[GGA-PBE] LaCsS₂ [#166], Cl atom occupying a S lattice site, substitution level 1/14: substitution energy E_sub = 0.29 eV
[GGA-PBEsol] cuprostibite (dicopper antimonide), Sn atom occupying a Sb lattice site, substitution level 1/8: substitution energy E_sub = -0.07 eV
[PBE+D3(BJ)] Ga4Se3S [P3m1], Hg substituting for Ga (site 6 of 8), 1 in 24: substitution energy E_sub = 1.37 eV
[LDA] SnCdPb₄Te₆ [#164], Ag atom occupying a Pb lattice site (site 2 of 2), substitution level 1/12 (remark: doubtful: it includes the strain energy of another functional's geometry): substitution energy E_sub = 1.17 eV